{"compound": "slab model of the antipolar orthorhombic Pbca Hf₀.₅Zr₀.₅O₂ (010) surface (free-standing, 6 cation layers)", "system": "indexed on a 10.0 × 5.2 × 5.1 Å cell, Hf and Zr in alternate planes, with 2 × (O replaced by 2 F) on each face per 51 Å² cell", "method": "r²SCAN on r²SCAN+rVV10 geometries", "remark": "not checked against measurements", "surface energy γ (mean of both faces, relative to the crystal and free HF and H2O at 0 K) [J/m²]": -0.1, "E_form referenced to monoclinic P21/c bulk and free molecular HF and H₂O at 0 K [meV per cation]": 16.5, "total energy of the corresponding bulk phase relative to the bulk m-phase (P21/c) [meV per cation]": 40.9, "magnitude of the vacuum potential step across the slab [eV]": 0.17}
{"compound": "freestanding rutile-type GeO₂ (P42/mnm) nanosheet with (110) faces and a thickness of 4 cation layers", "system": "2×1 cell, with 1 × (O replaced by 2 Cl) on each face per 36 Å² cell", "method": "one-shot HSE06 on r²SCAN+rVV10 orbitals and geometries", "remark": "not checked against measurements", "surface energy γ (mean of both faces, relative to the crystal and free HCl and H2O at 0 K) [J/m²]": 0.6, "relative energy with respect to bulk rutile (P42/mnm) and isolated HCl and H₂O molecules at 0 K [meV per cation]": 167.5, "E(products) − E(reactants) per O replaced by 2 Cl when the clean slab reacts with HCl and liberates H₂O [eV]": -0.955, "change in ionization potential relative to the bare film (from the bulk VBM, averaged over both surfaces) [eV]": -0.10}